First-principles data

formula  space group  theory  remark  result
BaIrNiAs2  I-4m2  HSE  doubtful: it includes the strain energy of another functional's geometry  ΔE_f -0.68 eV per atom
TaMo3W2Al2  I4mm  MACE-MPA-0 (machine-learned potential)  -  isotropic aggregate V_S 2.489 km/s; θ_D from the mean sound velocity 331.8 K
ScPtZn  P-62m  LDA  -  average DOS within approximately ±0.4 eV of the Fermi level 0.672 states/eV per atom
Mg15ReP8N24  P1  LDA  -  largest on-site spin moment 1.941 μB